Q: What does MACE-MPA-0 (machine-learned potential) give for a neutral V_O center (site 1 of 2) in anhydrite (CaSO4) (48-atom cell, from the pure elements)?
A: The formation energy is 3.08 eV.

Q: What does DFT (PBEsol) give for a neutral Pt_Zr center in ZrPtSi2 (space group Pmc21, No. 26) (32-atom cell, from the pure elements)?
A: The formation energy is 0.15 eV.